formula, space group, method, ΔE_f [eV/atom]
BaBi2O4, C2/m, r2SCAN+D3(BJ), -1.89